Simulation summary

Ni5AlSe2 (I4/mmm), sheet, 3 layers / HISS / work function Φ 5.25 eV
orthorhombic Sr2Au4Ga3Al (C222, #21), silver atom occupying a gold lattice site (site 3 of 3), 1 in 12 / r2SCAN / density of states within about 0.4 eV of the Fermi energy 0.407 states/eV per atom